First-principles data

CaTa3ON5 (space group Cmcm)
functional: hybrid DFT (HSE06)
optical dielectric constant: 7.96
lowest Γ-point optical vibrational wavenumber: -86 cm⁻¹
ω_max(Γ) with LO–TO splitting: 891 cm⁻¹

ordered Hf0.5Ti0.5O2 (space group I4_1/amd)
functional: PBE0
optical dielectric constant: 4.28
lowest Γ-point optical vibrational wavenumber: 103 cm⁻¹
ω_max(Γ) with LO–TO splitting: 940 cm⁻¹

TiSnO4 (space group Cmm2)
functional: DFT (r2SCAN)
optical dielectric constant: 5.06
lowest Γ-point optical vibrational wavenumber: 133 cm⁻¹
ω_max(Γ) with LO–TO splitting: 804 cm⁻¹
frequency of the softest polar mode: 139 cm⁻¹
zero-frequency birefringence: 2.45

InGeSiAs (space group Pmn2_1)
functional: DFT (r2SCAN)
optical dielectric constant: 13.26

TlBiTe2 (space group R-3m)
functional: DFT (r2SCAN)
optical dielectric constant: 23.26

olivine-type Ca2SiSe4
functional: HSEsol
optical dielectric constant: 4.64
lowest Γ-point optical vibrational wavenumber: 29 cm⁻¹
ω_max(Γ) with LO–TO splitting: 474 cm⁻¹

divanadium pentoxide (V2O5) (space group I4/mmm)
functional: DFT (r2SCAN)
optical dielectric constant: 8.39
experimental value: V2O5 (Pmmn): electronic permittivity 4

HfGeS4 (space group Pnma)
functional: HSEsol
optical dielectric constant: 5.10
lowest Γ-point optical vibrational wavenumber: 22 cm⁻¹
ω_max(Γ) with LO–TO splitting: 458 cm⁻¹

SrGa2As2O (space group R3m)
functional: r2SCANh
optical dielectric constant: 7.64
lowest Γ-point optical vibrational wavenumber: 65 cm⁻¹
ω_max(Γ) with LO–TO splitting: 659 cm⁻¹

RbBaTiTaO6 (space group P3m1)
functional: DFT (r2SCAN)
optical dielectric constant: 4.73
lowest Γ-point optical vibrational wavenumber: -84 cm⁻¹
ω_max(Γ) with LO–TO splitting: 860 cm⁻¹

LuCdF5 (space group Cc)
functional: PBE0
optical dielectric constant: 2.42
lowest Γ-point optical vibrational wavenumber: 68 cm⁻¹
ω_max(Γ) with LO–TO splitting: 544 cm⁻¹

LaSbS3 (space group P21/c)
functional: r2SCANh
optical dielectric constant: 7.60
lowest Γ-point optical vibrational wavenumber: 51 cm⁻¹
ω_max(Γ) with LO–TO splitting: 371 cm⁻¹

MgAl4HfN6 (space group Cm)
functional: DFT (r2SCAN)
optical dielectric constant: 4.69
lowest Γ-point optical vibrational wavenumber: 182 cm⁻¹
ω_max(Γ) with LO–TO splitting: 887 cm⁻¹
average frequency of the IR-active modes: 514 cm⁻¹

Zn3HfTi2N6 (space group P31m)
functional: r2SCANh
optical dielectric constant: 8.53
lowest Γ-point optical vibrational wavenumber: 79 cm⁻¹
ω_max(Γ) with LO–TO splitting: 755 cm⁻¹

gadolinium metaborate (GdB3O6) (space group Cc)
functional: HSE06, on the structure from r2SCAN
optical dielectric constant: 2.43

Cd2GaNbO6 (space group P21/c)
functional: r2SCANh
optical dielectric constant: 4.86
lowest Γ-point optical vibrational wavenumber: 82 cm⁻¹
ω_max(Γ) with LO–TO splitting: 800 cm⁻¹